We ran GGA-PBEsol on Zr2CoNiBi2 (space group P-4m2) (remark: doubtful) and found that its ΔE_mix vs. F-43m ZrNiBi and F-43m ZrCoBi is -0.846 meV/atom.